[hybrid DFT (HSE06)] cubic SnS2 (Fd-3m): V/N = 24 Å^3/atom
[r2SCAN+SOC] monoclinic Ru2CuAl6 (C2/m), Immm order: V/N = 16 Å^3/atom
[HSE06+D3] monoclinic C7H4F2Se (P2_1/m), at 1 GPa: V/N = 13 Å^3/atom
[SevenNet-l3i5 (machine-learned potential)] tetragonal Cr2Pt3 (I4/mmm): V/N = 14 Å^3/atom
[SOGGA11-X] tetragonal Sr2PbSnO (P4/mmm): V/N = 27 Å^3/atom
[DFT-PBEsol] monoclinic LuNbO4 (P2/c): V/N = 12 Å^3/atom
[GFN1-xTB (tight binding)] ZnCu7 (Fm-3m): V/N = 14 Å^3/atom
[GFN1-xTB (tight binding)] trigonal Sn9Si7 (P3m1), +0.75% biaxial strain in the (0001) plane: V/N = 28 Å^3/atom